Simulation summary

* Hf2TiNbGe2 (P-4m2): PBEsol elastic stiffness constant C33 317.5 GPa, elastic stiffness constant C44 92.33 GPa, Drude plasma energy ħω_p averaged over directions 3.771 eV, intraband plasma energy for polarisation parallel to the basal plane 3.972 eV, Drude plasma energy ħω_p along the c axis 3.334 eV, orientation-averaged ρλ product 15.29 10⁻¹⁶ Ω m²